crystal	space group	case	functional	result
Sr3Te2O9	P63/mmc, No. 194	-	r2SCAN	density 5.68 g/cm³; formation energy ΔE_cp relative to the most competing phases 61 meV/atom; energy of cohesion 4.65 eV atom⁻¹
Ga4TiO8	C2/m, No. 12	P_i defect	r2SCAN, against HSE06's band edges	acceptor energy level E_A measured from the top of the valence band 3.73 eV